First-principles data

According to r²SCAN, CeFeSi-type TbTiGe has a nearest neighbours (Ti–Ge) of 2.75 Å and a nearest neighbours (Tb–Ge) of 2.98 Å. According to r²SCAN, LaYPd4 (space group Cmcm) (remark: metallic, and in good metals electrons carry most of the heat) has a bulk over shear modulus of 2.82, a longitudinal sound speed of 4.15 km/s, a transverse sound speed of 2.04 km/s, a mean sound speed of 2.29 km/s, a Debye temperature of 250 K and a minimum lattice thermal conductivity of 0.62 W/(m K). At the r²SCAN level, Sr₂NiAgAs₂ (space group P6̄m2) shows a states at the Fermi level of 0.51 per eV per atom. According to r²SCAN, MgSn₃ (space group I4/mmm) has an interband ε2 (0.5 eV) of 114, an interband ε2 (0.75 eV) of 76, an interband ε2 (1 eV) of 58, an interband ε2 (1.25 eV) of 58, an interband ε2 (1.5 eV) of 60 and an interband ε2 (2 eV) of 28. According to r²SCAN, La₂MgZrO (space group P4/mmm) has a permittivity at 633 nm (ε1) of 1.4 and a permittivity at 633 nm (ε2) of 24. According to r²SCAN, Hf2In5 (space group P4/mbm) has a states at Fermi level with spin-orbit coupling of 0.47 per eV per atom. At the r²SCAN level, ZrNiIn (space group Pmma) shows a mean interband ε2 from 800 to 2500 nm of 31. According to r²SCAN, C13H12O2 (space group P-1) has a r2SCAN gap without the coupling of 1.99 eV. According to r²SCAN, MgInAlS4 (space group Imma) has an electron density of states mass of 0.33 m_e, an effective density of conduction states at 300 K of 4.8e+18 per cm³, a distance to the next conduction band of 0.21 eV, a hole mass of 0.97 m_e, a hole density of states mass of 1.2 m_e and an effective density of valence states at 300 K of 3.4e+19 per cm³. According to HSE, LiCo(CO₃)(PO₄) (space group P2₁) has a sizes of the largest moments within atomic spheres (Co) of 1.12 μB. According to r²SCAN, BaNiSnGe₂ (space group I4mm) has a states at Fermi level with spin-orbit coupling of 0.39 per eV per atom. At the r²SCAN level, caesium trifluoromethoxide (CsCOF₃) (space group P2₁/c) shows a mean Bader charge (Cs) of 0.94 e, a mean Bader charge (C) of 2.44 e, a mean Bader charge (O) of -1.35 e and a mean Bader charge (F) of -0.68 e. According to r2SCAN+rVV10, Rb₃LaSm₂S₆ (space group C2/m) has an energy of formation of -2.17 eV per atom. According to r²SCAN, SrZn₂Ga (space group Amm2) has a states at the Fermi level of 0.37 per eV per atom. According to HSE, Rb₂Si₃B₂O₁₀ (space group Fdd2) has a calculated least direct gap of 7.31 eV and a calculated band gap with spin-orbit coupling of 7.31 eV. According to r2SCAN+rVV10, K₄ZrTe₄ (space group P4₂/nmc) has an electron mass (in the ab plane) of 3.5 m_e and an electron mass (along c) of 4.9 m_e.